DFT results

With PBEsol ΔSCF on HSE06 geometries, we obtain for an O atom (bonded to 4 Zr at 2.10 to 2.43 Å; 1.1 Å into the amorphous ZrO2 from the interface) in a stack of a-ZrO₂/a-Al₂O₃ stack (remark: atoms' shifts narrowly missed their lab check; one small model of the interface) an O 1s binding energy shift relative to the average inside the amorphous ZrO₂ of 0.54 eV, an initial-state shift ΔEB of the O 1s level relative to its mean in the interior of the amorphous ZrO₂ of 0.39 eV and a final-state part of the O 1s CLS (vs. a-ZrO₂ interior mean) of 0.15 eV. With HSE06 ΔSCF on r²SCAN geometries, we obtain for an O atom (neighbours Ga at 1.84 Å (which has 5 O), Ga at 1.86 Å (4 O), Ga at 2.06 Å (5 O); 2.51 Å from the defect) at interstitial H (charge -1; as H on metal; nearest metals Ga at 1.6 Å, Ga at 2.6 Å, Ga at 3.1 Å, Ga at 3.2 Å and Ga at 3.3 Å) in a-InGaO (In:Ga = 1:5) (remark: not checked against measurements; a learned potential made the glass; usually not the lowest form at this charge; without the cell's charged background, about 0.2 eV higher per unit of positive charge) an O 1s chemical shift in binding energy, referenced to the average of all O sites in the defect-free film of -0.17 eV. Calculations on Al on Si's site next to C on O's site in α-quartz SiO2 (P3221) (charge +3, atom: O with 1 C at 1.12 Å, part of the defect) with r²SCAN ΔSCF (remark: such values missed their lab check; less sure, as charge may have moved towards the hole) yield an O 1s core-level binding energy shift from the defect-free crystal of 6.43 eV and a screening contribution to the O 1s binding-energy shift with respect to the pristine crystal of -0.50 eV. Calculations on the point defect Te(O) in beta-gallium oxide (C2/m) (charge 0, on the O site with 3 Ga at 1.84 to 1.94 Å, atom: O with 4 Ga at 1.87 to 2.13 Å, 4.3 Å from the defect) with PBEsol ΔSCF on r²SCAN geometries (remark: such values missed their lab check) yield an O 1s BE shift referenced to the same crystallographic site in the pristine host of 0.22 eV and a ΔEB(O 1s) relative to the perfect-crystal O site average of 0.33 eV. With HSE06 ΔSCF on r²SCAN geometries, we obtain for an O atom (neighbours Ga at 1.88 Å (which has 3 O), Ga at 1.96 Å (4 O), In at 2.24 Å (6 O), In at 2.43 Å (6 O); 2.19 Å from the defect) at an O vacancy holding one H (charge +1; as H on metal; the missing O was bonded to 2 Ga and 1 Zn; nearest metals Ga at 1.7 Å, Zn at 1.9 Å, Ga at 2.1 Å, Ga at 2.9 Å and In at 3.5 Å) in amorphous indium gallium zinc oxide with an atomic ratio of In:Ga:Zn = 1:3:2 (remark: not checked against measurements; a learned potential made the glass; without the cell's charged background, about 0.2 eV higher per unit of positive charge) an O 1s chemical shift in binding energy, referenced to the average of all O sites in the defect-free film of 0.60 eV. With LAK ΔSCF on r²SCAN geometries, we obtain for an O atom (of a hydroxyl; neighbours In at 2.14 Å (which has 5 O), In at 2.35 Å (6 O), In at 2.41 Å (6 O); H at 0.976 Å; 0.98 Å from the defect) at interstitial H (charge -1; as a hydroxyl; nearest metals In at 2.4 Å, In at 2.6 Å, Zn at 2.6 Å, In at 2.6 Å and In at 3.3 Å) in amorphous indium gallium zinc oxide with an atomic ratio of In:Ga:Zn = 2:1:1 (remark: a learned potential made the glass; it may ionize in a larger cell; metals trap two of the electrons, and in HSE06 such forms are almost never as stable as charge +1; without the cell's charged background, about 0.2 eV higher per unit of positive charge) an O 1s chemical shift in binding energy, referenced to the average of all O sites in the defect-free film of 0.88 eV. Calculations on an O atom (bonded to 2 Si at 1.63 to 1.64 Å with an angle of 115°; 5.7 Å into the amorphous SiO2 from the interface at the C face (000-1) of 4H-SiC) in a stack of nitrided SiO₂ layer on the basal faces of 4H-SiC with PBEsol ΔSCF on HSE06 geometries (remark: atoms' shifts narrowly missed their lab check; one small model of the interface) yield an O 1s binding energy shift relative to the average inside the amorphous SiO₂ of -0.07 eV, an initial-state shift ΔEB of the O 1s level relative to its mean in the interior of the amorphous SiO₂ of -0.07 eV and a final-state part of the O 1s CLS (vs. a-SiO₂ interior mean) of 0.00 eV. With PBEsol ΔSCF on r²SCAN geometries, we obtain for the O(S)-V(S) associate in molybdenite (molybdenum disulfide) (P6₃/mmc) (2H polytype, at the measured lattice, charge 0, atom: O with 3 Mo at 2.04 Å, part of the defect) (remark: such values missed their lab check) an O 1s XPS chemical shift vs. O on the S site (q = 0) of 0.05 eV.